First-principles data

PBEsol run on orthorhombic BaSI (space group Immm) finished: S-wave velocity of the polycrystalline material = 1.288 km s⁻¹, elastic Debye temperature θD = 128.5 K
PET-OMAD-S (machine-learned potential) run on orthorhombic CsAlSeS (space group Ama2) finished: S-wave velocity of the polycrystalline material = 1.442 km s⁻¹, elastic Debye temperature θD = 146.8 K
PET-OMat-S (machine-learned potential) run on monoclinic Ba3Sr2CaSi2Cl4 (space group C2) finished: S-wave velocity of the polycrystalline material = 1.994 km s⁻¹, elastic Debye temperature θD = 202.9 K
HSE06 run on orthorhombic La2HfN (lanthanum hafnium nitride) (space group Immm) finished: S-wave velocity of the polycrystalline material = 2.119 km s⁻¹, elastic Debye temperature θD = 236.1 K
PET-MAD-S 1.6 (machine-learned potential) run on Li3YSc2S3Te3 (space group P31m) finished: S-wave velocity of the polycrystalline material = 2.264 km s⁻¹, elastic Debye temperature θD = 258.4 K
MACE-MPA-0 (machine-learned potential) run on monoclinic LaY3O8 (lanthanum yttrium oxide) (space group Cm) finished: S-wave velocity of the polycrystalline material = 3.083 km s⁻¹, elastic Debye temperature θD = 427.4 K
PBEsol run on Sc2InAlN4 (space group Cm) finished: S-wave velocity of the polycrystalline material = 4.921 km s⁻¹, elastic Debye temperature θD = 734.3 K
PBEsol run on monoclinic Zr4Bi3AsSe4 (space group Cm) finished: S-wave velocity of the polycrystalline material = 2.330 km s⁻¹, elastic Debye temperature θD = 271.6 K